Within transition-state theory with Eckart tunneling on ωB97M-V//ωB97X-D3(BJ), the gas-phase silylation Ru(acac)2(CO)2 + Si2H6 → Ru(SiH3)(acac)(CO)2 + SiH3OC(CH3)(CHC(CH3)(O)) (acac: acetylacetonate) (remark: not checked against measurements; part of the path wasn't followed, so the barrier may be higher; a far lower saddle may exist) is found to have a log10(k_∞/cm³ molecule⁻¹ s⁻¹) at 100 °C of -34.0, a log10(k_∞/cm³ molecule⁻¹ s⁻¹) at 200 °C of -30.0, a log10(k_∞/cm³ molecule⁻¹ s⁻¹) at 300 °C of -27.4 and a log10(k_∞/cm³ molecule⁻¹ s⁻¹) at 400 °C of -25.5.
Within a mean-field microkinetic model on RPBE//rev-vdW-DF2 (worse than guessing on published processes), thermal ALD of Ir on Ir(111) from Ir(CH2CHCH2)3, then O2, then NH3 (doses: 10 Pa for 2 s then 100 Pa for 10 s then 100 Pa for 10 s, with 5 s purges) (remark: this model missed its lab check; the precursor already loosens a ligand as it lands; the model has no sink for the precursor's carbon, so any that stays limits growth; etching; that may be false, as this functional puts deposition too far uphill; etching may be this functional's error) is found to have a net GPC (Ir, 100 °C) of -40 atoms/nm², a net GPC (Ir, 200 °C) of -620 atoms/nm², a net GPC (Ir, 300 °C) of -4100 atoms/nm² and a net GPC (Ir, 400 °C) of -41000 atoms/nm².
H interstitial in amorphous In-Ga-Zn-O (In:Ga:Zn = 1:3:6) (realization no. 1 of the 154-atom cell) was studied in r2SCAN meta-GGA (remark: a learned potential made the glass; the activation energy is too high, to judge by measurements), where its percolation barrier for migration, referenced to the deepest site, charge +1 equals 1.33 eV.
One H2O molecule in a-SiOCN containing 11 at.% H (Si40O40N18C10H14 cell) (in the ring of 7 Si, 2 N and 5 O forming one cell's limiting constriction, whose centre lies 1.33 Å from the nearest atom of the undistorted network, shortest contact 1.40 Å for H···O) was studied in r²SCAN+rVV10 (remark: the glass is a bond-switching model; for the intact gas, which may also react with the glass), where its hop length d over the migration barrier equals 6.5 angstrom, its net displacement of the most displaced host atom in the barrier-crossing event equals 0.5 angstrom, its migration energy E_m for that individual jump from its shallower side, computed with coarser settings equals 1.06 eV and its E_TS − E(deeper site) for that single hop at coarser settings equals 1.18 eV.